Simulation summary

| formula | space group | system | method | remark | result | expt. |
|---|---|---|---|---|---|---|
| vacancy-ordered double perovskite K2TiCl6 | - | (111) facet, 16.9 Å thin film | PBEsol | - | calculated band gap 2.11 eV | - |
| IrPd2Zn5 | I4/mmm, no. 139 | (100) facet, 7.8 Å thin film | r2SCAN+D3(BJ) | doubtful | density of states within about 0.2 eV of the Fermi level 0.416 states/eV per atom | - |
| ordered Si0.5Ge0.5 | P21/m, no. 11 | (010) facet, 7.8 Å slab, dangling bonds saturated with H | MS-B86bl | - | calculated band gap 1.50 eV | Si0.5Ge0.5 (alloy, amorphous): optical gap = 1.43 eV (film, hydrogenated a-Si,Ge:H, about 50 at.% Ge, magnetron sputtered, Tauc plot) |
| Ag2InGaSe2Te2 | C2, no. 5 | (100) facet, 6.2 Å thin film | r2SCAN+D4 | doubtful: it includes the strain energy of another functional's geometry | surface energy 0.60 J/m² | - |